Calculated properties

Q: What does PET-OMAD-S (machine-learned potential) give for ZrPdSn [F-43m]?
A: The bulk modulus is 123 GPa.

Q: What does GGA-PBEsol give for Ag5Y [P4/mmm, No. 123]?
A: The bulk modulus is 97 GPa.

Q: What does PET-OMat-S+D3(BJ) (machine-learned potential) give for MgZn4S3Te2 [Imm2]?
A: The bulk modulus is 59 GPa.

Task: estimate the HSE result for V2N [Pnnm].
Answer: bulk modulus 298 GPa

Q: What does GGA-PBEsol give for CuAu-ordered AgInSe2 [P-4m2]?
A: The bulk modulus is 54 GPa.
In the lab, AgInSe2 (chalcopyrite, I-42d) shows a bulk modulus of 42 GPa.

Task: estimate the r²SCAN result for SrAl2O4 [P21/m].
Answer: bulk modulus 158 GPa

Task: estimate the GGA-PBEsol result for PdAu2In [P4/mmm, No. 123].
Answer: bulk modulus 156 GPa

Q: What does PET-OMAD-S (machine-learned potential) give for WMoSi2 [P4mm]?
A: The bulk modulus is 221 GPa.

Task: estimate the GGA-PBEsol result for Co3GaAl2 [P4/mmm].
Answer: bulk modulus 197 GPa

Task: estimate the HSE06+D3(BJ) result for Nb3MoS8 [R3m, No. 160].
Answer: bulk modulus 67 GPa

Q: What does GGA-PBEsol give for MgCu2B2 [I4/mmm, No. 139]?
A: The bulk modulus is 155 GPa.

Q: What does GGA-PBEsol give for PbSi4O9 [C2, No. 5]?
A: The bulk modulus is 142 GPa.